DFT results

Compound & Symmetry & Functional & Result & observed \\
\hline
BaCaSn2 & Pmn21 & DFT-r2SCAN & D$_{calc}$ 4.95 g/cm^3; energy relative to the most stable decomposition products 41 meV per atom; E$_{coh}$ per atom 3.42 eV per atom; density of states at the Fermi energy 0.34 per eV per atom & - \\
SiC53 & F-43m & DFT-HSE06 & D$_{calc}$ 3.56 g/cm^3; energy relative to the most stable decomposition products 156 meV per atom & - \\
SrSiC3 & P6/mmm & DFT-r2SCAN & D$_{calc}$ 3.38 g/cm^3; energy relative to the most stable decomposition products 26 meV per atom; E$_{coh}$ per atom 6.06 eV per atom; density of states at the Fermi energy 0.29 per eV per atom & - \\
Cu6Fe2SnS8 & P-4m2 & DFT-r2SCAN & D$_{calc}$ 4.73 g/cm^3; energy relative to the most stable decomposition products 10 meV per atom; E$_{coh}$ per atom 3.94 eV per atom & density = 4.65 g/cm³ (mawsonite, calculated from X-ray cell) \\